DFT results

Q: What does PBEsol give for interstitial Pt in diamond cubic Si in Fd-3m (neutral) (remark: from a small supercell, whose images affect the defect strongly; rough, as it relaxed to another structure than r2SCAN's; that move may be an artifact of one k-point; rough, as its distortion may be an artifact of one k-point)?
A: The dNN(Pt–Si) is 2.38 Å, the distance from Pt to each of its 2nd to 3rd closest Si neighbors is 2.40 Å, the platinum–silicon separation for the 4th to 6th closest neighbouring silicon atoms is 2.44 Å and the Pt–Si distance (7th nearest Si atom) is 3.03 Å.

Task: estimate the r²SCAN result for Pt substituting for C in 3C-SiC in F-43m, cubic (net charge +2 e).
Answer: d(Pt–Si) for the 4 closest Si atoms 2.23 Å and radial force constant kr between Pt and each of its 4 nearest Si neighbours 15.5 eV/Å²